a free-standing (101) film of 8 cation layers cut from polar orthorhombic (Pca21) HfO2, polar axis c, with 1 × (OH⁻ added on the positive face and H⁺ added on the negative face) per 36 Å² cell | one-shot HSE06 on r2SCAN+rVV10 orbitals and geometries (remark: not checked against measurements; sensitive to the arrangement of H) | change in ionization potential relative to the bare film (from the bulk VBM, averaged over both surfaces) -0.51 eV
a free-standing (100) film of 6 cation layers cut from antipolar orthorhombic (Pbca) ZrO2, indexed on a 10.1 × 5.3 × 5.1 Å cell, with 4 H2O taken up on each face per 27 Å² cell | one-shot HSE06 on r2SCAN+rVV10 orbitals and geometries (remark: not checked against measurements; some molecules are loosely bound and turn easily; sensitive to the arrangement of H) | change in ionization potential relative to the bare film (from the bulk VBM, averaged over both surfaces) 0.17 eV
vacuum-separated Hf0.5Zr0.5O2 (101) slab containing 8 cation planes and constructed from the non-centrosymmetric orthorhombic structure (space group Pca2_1), polar axis c, Hf and Zr in alternate planes, with 1 × (O²⁻ added on the positive face and O²⁻ taken off on the negative face) per 37 Å² cell | one-shot HSE06 on r2SCAN+rVV10 orbitals and geometries (remark: not checked against measurements; it may have no barrier to the lower form; only metastable) | change in ionization potential relative to the bare film (from the bulk VBM, averaged over both surfaces) -0.34 eV